Computed values

PBE0-D3(BJ)//ωB97X-D3(BJ) gives the gas-phase protolysis Pt(CH3)(cod)(OH) + H2O → Pt(cod)(OH)2 + CH4 (cod: 1,5-cyclooctadiene) (remark: the same calculation in ωB97M-V missed its lab check on transition metals' reaction enthalpies) a reaction enthalpy ΔH$_{r}$ (298 K) of -8.4 kJ mol⁻¹.
ωB97M-V//ωB97X-D3(BJ) predicts that the insertion channel of the gas-phase SiF2 + RuCl4 reaction leading to Ru(SiClF2)Cl3 (remark: this method missed its lab check on transition metals' reaction enthalpies; a ground state's spin is unsure) has a reaction enthalpy ΔH$_{r}$ (298 K) of -265.7 kJ mol⁻¹, a reaction Gibbs free energy (T = 100 °C, p = 1 bar) of -203.7 kJ mol⁻¹, a reaction Gibbs free energy (T = 200 °C, p = 1 bar) of -186.7 kJ mol⁻¹, a reaction Gibbs free energy (T = 300 °C, p = 1 bar) of -169.9 kJ mol⁻¹ and a reaction Gibbs free energy (T = 400 °C, p = 1 bar) of -153.2 kJ mol⁻¹.
PW6B95-D3(BJ)//ωB97X-D3(BJ) gives the gas-phase ligand exchange Cu(P(CH3)3)(acac) + AlCl3 → Cu(P(CH3)3)Cl + Al(acac)Cl2 (acac: acetylacetonate) (remark: not checked against measurements) a reaction enthalpy ΔH$_{r}$ (298 K) of -185.7 kJ mol⁻¹.
PBE0-D3(BJ)//ωB97X-D3(BJ) gives the vapor-phase ligand metathesis of WCl$_{5}$ with Ga(CH$_{3}$)$_{3}$ giving W(CH$_{3}$)Cl$_{4}$ and Ga(CH$_{3}$)$_{2}$Cl (remark: not checked against measurements; strong spin-orbit coupling is left out) a reaction enthalpy ΔH$_{r}$ (298 K) of -58.4 kJ mol⁻¹.
ωB97M-V//ωB97X-D3(BJ) predicts that the gas-phase protolysis MoO2(acac)2 + HN(CH3)2 → MoO2(N(CH3)2)(acac) + Hacac (Hacac: acetylacetone (enol), acac: acetylacetonate) (remark: this method missed its lab check on transition metals' reaction enthalpies) has a reaction enthalpy ΔH$_{r}$ (298 K) of 50.0 kJ mol⁻¹, a reaction Gibbs free energy (T = 100 °C, p = 1 bar) of 41.3 kJ mol⁻¹, a reaction Gibbs free energy (T = 200 °C, p = 1 bar) of 39.0 kJ mol⁻¹, a reaction Gibbs free energy (T = 300 °C, p = 1 bar) of 36.6 kJ mol⁻¹ and a reaction Gibbs free energy (T = 400 °C, p = 1 bar) of 34.3 kJ mol⁻¹.
r2SCAN-D4//ωB97X-D3(BJ) predicts that the gas-phase oxidative addition RhCl(PF3) + HBr → RhHBrCl(PF3) (remark: the same calculation in ωB97M-V missed its lab check on transition metals' reaction enthalpies) has a reaction enthalpy ΔH$_{r}$ (298 K) of -178.4 kJ mol⁻¹.
PBE0-D3(BJ)//ωB97X-D3(BJ) gives the homogeneous gas-phase protolytic reaction between MoHCl$_{4}$ and H$_{2}$ producing MoH$_{2}$Cl$_{3}$ and HCl (remark: the same calculation in ωB97M-V missed its lab check on transition metals' reaction enthalpies) a reaction enthalpy ΔH$_{r}$ (298 K) of 37.8 kJ mol⁻¹.
CCSD(T)//ωB97X-D3(BJ) predicts that the homogeneous gas-phase protolytic reaction between RhHCl$_{2}$ and H$_{2}$ producing RhH$_{2}$Cl and HCl (remark: the same calculation in ωB97M-V missed its lab check on transition metals' reaction enthalpies; a large T1 diagnostic) has a reaction enthalpy ΔH$_{r}$ (298 K) of 9.0 kJ mol⁻¹.
r2SCAN-D4//ωB97X-D3(BJ) gives the vapor-phase ligand metathesis of SnH$_{3}$Cl with BH$_{3}$ giving SnH$_{4}$ and BH$_{2}$Cl (remark: not checked against measurements) a reaction enthalpy ΔH$_{r}$ (298 K) of -18.5 kJ mol⁻¹.
PW6B95-D3(BJ)//ωB97X-D3(BJ) predicts that the gas-phase ligand exchange Ni(acac)2 + Al(CH3)3 → Ni(acac)(CH3) + Al(acac)(CH3)2 (acac: acetylacetonate) (remark: not checked against measurements; a ground state's spin is unsure) has a reaction enthalpy ΔH$_{r}$ (298 K) of -72.2 kJ mol⁻¹.
ωB97M-V//ωB97X-D3(BJ) predicts that the homogeneous gas-phase protolytic reaction between NiClI and HI producing NiI$_{2}$ and HCl (remark: this method missed its lab check on transition metals' reaction enthalpies) has a reaction enthalpy ΔH$_{r}$ (298 K) of -16.7 kJ mol⁻¹, a reaction Gibbs free energy (T = 100 °C, p = 1 bar) of -13.8 kJ mol⁻¹, a reaction Gibbs free energy (T = 200 °C, p = 1 bar) of -12.9 kJ mol⁻¹, a reaction Gibbs free energy (T = 300 °C, p = 1 bar) of -12.0 kJ mol⁻¹ and a reaction Gibbs free energy (T = 400 °C, p = 1 bar) of -11.1 kJ mol⁻¹.
r2SCAN-D4//ωB97X-D3(BJ) predicts that the gas-phase protolysis Ta(CH3)3Cl2 + CH3SH → Ta(CH3S)(CH3)2Cl2 + CH4 (remark: the same calculation in ωB97M-V missed its lab check on transition metals' reaction enthalpies) has a reaction enthalpy ΔH$_{r}$ (298 K) of -110.4 kJ mol⁻¹.
CCSD(T)//ωB97X-D3(BJ) gives the vapor-phase ligand metathesis of Al(CH$_{3}$)$_{2}$Cl with SiCl(CH$_{3}$)$_{3}$ giving Al(CH$_{3}$)Cl$_{2}$ and Si(CH$_{3}$)$_{4}$ (remark: not checked against measurements) a reaction enthalpy ΔH$_{r}$ (298 K) of -46.3 kJ mol⁻¹.
ωB97M-V//ωB97X-D3(BJ) predicts that the vapor-phase ligand metathesis of MoHCl$_{4}$ with AlH$_{3}$ giving MoH$_{2}$Cl$_{3}$ and AlH$_{2}$Cl (remark: not checked against measurements) has a reaction enthalpy ΔH$_{r}$ (298 K) of -125.2 kJ mol⁻¹, a reaction Gibbs free energy (T = 100 °C, p = 1 bar) of -135.7 kJ mol⁻¹, a reaction Gibbs free energy (T = 200 °C, p = 1 bar) of -138.7 kJ mol⁻¹, a reaction Gibbs free energy (T = 300 °C, p = 1 bar) of -141.9 kJ mol⁻¹ and a reaction Gibbs free energy (T = 400 °C, p = 1 bar) of -145.1 kJ mol⁻¹.
r2SCAN-D4//ωB97X-D3(BJ) predicts that the gas-phase ligand exchange AlH(CH3)2 + Al(N(CH3)2)3 → Al(N(CH3)2)(CH3)2 + AlH(N(CH3)2)2 (remark: not checked against measurements) has a reaction enthalpy ΔH$_{r}$ (298 K) of -21.5 kJ mol⁻¹.
PW6B95-D3(BJ)//ωB97X-D3(BJ) gives the homogeneous gas reaction in which MoI$_{4}$ oxidatively adds H$_{2}$ to afford MoH$_{2}$I$_{4}$ (remark: the same calculation in ωB97M-V missed its lab check on transition metals' reaction enthalpies) a reaction enthalpy ΔH$_{r}$ (298 K) of 108.5 kJ mol⁻¹.